Computed values

antipolar orthorhombic (Pbca) HfO2 with Pr on 6.25% of the cation sites and compensating vacancies on 1.56% of the O sites, stress-free, one quasi-random Hf30Pr2O63 cell
functional: DFT-LDA
remark: not checked against measurements
energy relative to the polar Pca21 phase: -9.0 meV per formula unit